Simulation summary

trigonal SiGe in P-3m1 was studied in LDA, where its energy difference ΔE with respect to the zincblende phase equals 12.74 meV per atom.